First-principles data

Within r2SCAN meta-GGA, CeY₅TaN₈ (space group Immm) is found to have a net magnetization of 0.00 μB/atom.
Within r2SCAN+rVV10, a (101̄0)-oriented Na₃Al₂H₉ surface (space group P6₃/m) (remark: about 1.6 eV more on a face of like energy) is found to have an ionization potential (semilocal DFT) of 4.30 eV and an EA (semi-local DFT) of 1.23 eV.